Within DFT-PBEsol, Ni₂CoMnB₄ (space group Pm, #6) is found to have a density of states within about 0.2 eV of the Fermi energy of 0.452 states/eV per atom. RuCrMo₂N₄ (space group P3m1, #156) (P3m1 order with 4% unlike pairs) was studied in PET-OMat-S (machine-learned potential), where its maximum phonon frequency at Γ (simulation cell) equals 642.3 cm^-1 and its relative energy vs. the P-3m1 ordering with 18% heteroatomic pairs equals 26.27 meV atom⁻¹. Within DFT-HSE06, TaLa₄As₂Te (space group P2/m, #10) (remark: doubtful: the run may have ended in a false, metastable or unconverged electronic or spin state) is found to have a bulk modulus K of 58 GPa. Within SCAN, AlAuTeSe (space group P4mm, #99) is found to have a density of states within about 0.2 eV of the Fermi energy of 0.225 states/eV per atom. Within DFT (LDA), C₆H₈N₈O₈ (space group C2/m, #12) (at 3 GPa) is found to have a m_h* (harmonic average over directions) of 1.137 m₀. VTa₃C₄ (space group Pm-3m, #221) (+1.6% uniaxial strain along [001]) was studied in AM05, where its density of states within about 0.2 eV of the Fermi energy equals 0.447 states/eV per atom. AsS (arsenic monosulfide) (space group C2/c, #15) was studied in rev-vdW-DF2 (remark: doubtful: it relaxed to a cell whose proportions differ from the given one's by over 8%), where its theoretical E_gap equals 1.35 eV. In experiments on AsS (α-realgar, P21/c), the band gap is 2.4 eV. Within DFT-PBEsol, GeSb₃ (space group R-3m, #166) is found to have an atomic volume of 27.2 Å³ per atom. Within DFT-r2SCAN, Zn2Mg3S4Se (space group R3m) is found to have an atomic volume of 22.0 Å³ per atom. Within LAK, TlNaBi2Ti4O12 (space group Amm2) (remark: doubtful: it includes the strain energy of another functional's geometry) is found to have a ΔH_f of -2.60 eV per atom. Ga₂Co₃Ni₃ (space group Pmmm, #47) was studied in MACE-MPA-0 (machine-learned potential), where its bulk modulus K equals 162 GPa. Within r2SCAN+D3(BJ), C2H12F6N6Ti (space group C2/m) is found to have an atomic volume of 9.4 Å³ per atom.